Calculated properties

Task: estimate the HSE06 on r2SCAN geometries result for an O atom (bonded to 3 Ga and 1 Zn; 2.63 Å from the defect) at interstitial H (charge -1; as a hydroxyl; nearest metals Ga at 2.3 Å, Ga at 2.4 Å, Zn at 2.4 Å, In at 2.6 Å and Zn at 2.7 Å) in InGaZnO4 in the amorphous state (remark: such values missed their lab check; a learned potential made the glass; it may ionize in a larger cell; metals trap two of the electrons, and in HSE06 such forms are almost never as stable as charge +1; includes a lasting rearrangement of the glass).
Answer: ¹⁷O C_Q 3.87 MHz

Task: estimate the HSE06 on r2SCAN geometries result for an O atom (bonded to 2 Ga and 1 Zn; to 2 Ga and 2 Zn without the defect; 2.54 Å from the defect) at interstitial H (charge -1; as H on metal; nearest metals Ga at 1.6 Å, Ga at 2.4 Å, Zn at 2.4 Å, Ga at 2.8 Å and Zn at 2.9 Å) in a-InGaZnO (In:Ga:Zn = 1:3:2) (remark: such values missed their lab check; a learned potential made the glass; usually not the lowest form at this charge; includes a lasting rearrangement of the glass).
Answer: ¹⁷O C_Q 5.54 MHz

Task: estimate the r²SCAN result for an O atom (bonded to 3 Ga; 3.57 Å from the defect) at an O vacancy holding one H (charge -1; as H on metal; the missing O was bonded to 2 Ga and 1 Zn; nearest metals Ga at 1.2 Å, Ga at 1.8 Å, Zn at 2.5 Å, Ga at 3.3 Å and Ga at 3.3 Å) in amorphous Ga-Zn oxide (Ga:Zn = 5:1) (remark: such values missed their lab check; a learned potential made the glass; metals trap two of the electrons, and in HSE06 such forms are almost never as stable as charge +1).
Answer: ¹⁷O C_Q 5.25 MHz and η (EFG) 0.32

Q: What does r²SCAN give for an O atom (bonded to 1 Ga and 2 Zn; 2.95 Å from the defect) at an O vacancy holding two H (charge 0; as two H on metals; the missing O was bonded to 1 In, 1 Ga and 2 Zn; nearest metals Ga at 1.9 Å, Zn at 2.1 Å, Zn at 2.1 Å, In at 2.4 Å and Zn at 3.3 Å) in a-InGaZnO (In:Ga:Zn = 2:1:3) (remark: such values missed their lab check; a learned potential made the glass)?
A: The ¹⁷O C_Q is -3.56 MHz and the η (EFG) is 0.81.